lone Ru adatom on stepped Ir(111) at the B step (triangular microfacet)
functional: r2SCAN+rVV10
remark: this method missed its lab check on barriers; functionals disagree on its spin
hopping barrier on the upper terrace: 0.253 eV
hopping barrier along the step's foot: 0.835 eV
barrier for descending the step by a hop, from its upper edge: 0.407 eV
Ehrlich-Schwoebel barrier by a hop (descent saddle less terrace saddle): 0.186 eV
barrier for descending the step by exchange, from its upper edge: 0.518 eV
Ehrlich-Schwoebel barrier by exchange (descent saddle less terrace saddle): 0.297 eV

one adsorbed Cu atom at a B-type step (triangular microfacet) of Cu(111) with an alternating Cu–Bi step edge
functional: RPBE
remark: the same calculation in r2SCAN+rVV10 missed its lab check on barriers; the adatom is metastable, as it's lower once it enters or rearranges the surface; it may sink or react before it hops; the added element's arrangement is assumed
hopping barrier on the upper terrace: 0.066 eV
barrier for descending the step by a hop, from its upper edge: 0.928 eV
Ehrlich-Schwoebel barrier by a hop (descent saddle less terrace saddle): 0.862 eV
barrier for descending the step by exchange, from its upper edge: 0.224 eV
Ehrlich-Schwoebel barrier by exchange (descent saddle less terrace saddle): 0.158 eV

a single Rh adatom at an A step (with a square microfacet), with Sb in every second site of its edge, of Rh(111)
functional: RPBE
remark: the same calculation in r2SCAN+rVV10 missed its lab check on barriers; the adatom is metastable, as it's lower once it enters or rearranges the surface; the added element's arrangement is assumed
hopping barrier on the upper terrace: 0.138 eV
hopping barrier along the step's foot: 0.576 eV
barrier for descending the step by a hop, from its upper edge: 0.761 eV
Ehrlich-Schwoebel barrier by a hop (descent saddle less terrace saddle): 0.672 eV
barrier for descending the step by exchange, from its upper edge: 0.006 eV
Ehrlich-Schwoebel barrier by exchange (descent saddle less terrace saddle): -0.082 eV

a single Ag adatom at a B step (with a triangular microfacet) of Co(0001)
functional: r2SCAN+rVV10
remark: this method missed its lab check on barriers
hopping barrier on the upper terrace: 0.023 eV
hopping barrier along the step's foot: 0.221 eV
barrier for descending the step by a hop, from its upper edge: 0.452 eV
Ehrlich-Schwoebel barrier by a hop (descent saddle less terrace saddle): 0.445 eV
barrier for descending the step by exchange, from its upper edge: 0.318 eV
Ehrlich-Schwoebel barrier by exchange (descent saddle less terrace saddle): 0.311 eV

single Pt adatom at a B-type step on Pt(111)
functional: RPBE
remark: the same calculation in r2SCAN+rVV10 missed its lab check on barriers; the program warned about an electronic state
hopping barrier on the upper terrace: 0.268 eV
hopping barrier along the step's foot: 0.613 eV
barrier for descending the step by a hop, from its upper edge: 0.596 eV
barrier for descending the step by exchange, from its upper edge: 0.750 eV
Ehrlich-Schwoebel barrier by exchange (descent saddle less terrace saddle): 0.224 eV

single Al adatom at a B-type step on Al(111)
functional: r2SCAN+rVV10
remark: this method missed its lab check on barriers
hopping barrier on the upper terrace: 0.100 eV
hopping barrier along the step's foot: 0.456 eV
barrier for descending the step by a hop, from its upper edge: 0.165 eV
Ehrlich-Schwoebel barrier by a hop (descent saddle less terrace saddle): 0.196 eV
barrier for descending the step by exchange, from its upper edge: 0.045 eV
Ehrlich-Schwoebel barrier by exchange (descent saddle less terrace saddle): 0.076 eV

a single Ru adatom at a B step (with a triangular microfacet), with Zn in every third site of its edge, of Ru(0001)
functional: RPBE
remark: the same calculation in r2SCAN+rVV10 missed its lab check on barriers; functionals disagree on its spin; the added element's arrangement is assumed
hopping barrier on the upper terrace: 0.772 eV
hopping barrier along the step's foot: 0.894 eV
barrier for descending the step by a hop, from its upper edge: 0.667 eV
Ehrlich-Schwoebel barrier by a hop (descent saddle less terrace saddle): 0.207 eV
barrier for descending the step by exchange, from its upper edge: 0.187 eV
Ehrlich-Schwoebel barrier by exchange (descent saddle less terrace saddle): -0.273 eV

single Mo adatom at a close-packed step on Mo(110) with Ru in every other edge site
functional: RPBE
remark: the same calculation in r2SCAN+rVV10 missed its lab check on barriers; the added element's arrangement is assumed
hopping barrier on the upper terrace: 0.703 eV
hopping barrier along the step's foot: 0.656 eV
barrier for descending the step by a hop, from its upper edge: 1.060 eV
Ehrlich-Schwoebel barrier by a hop (descent saddle less terrace saddle): 0.819 eV
barrier for descending the step by exchange, from its upper edge: 0.533 eV
Ehrlich-Schwoebel barrier by exchange (descent saddle less terrace saddle): 0.293 eV

isolated Ti adatom at the A-type step (square microfacet) of Ni(111)
functional: RPBE
remark: the same calculation in r2SCAN+rVV10 missed its lab check on barriers
hopping barrier on the upper terrace: 0.105 eV
hopping barrier along the step's foot: 0.294 eV
barrier for descending the step by a hop, from its upper edge: 0.774 eV
Ehrlich-Schwoebel barrier by a hop (descent saddle less terrace saddle): 0.887 eV
barrier for descending the step by exchange, from its upper edge: 0.147 eV
Ehrlich-Schwoebel barrier by exchange (descent saddle less terrace saddle): 0.260 eV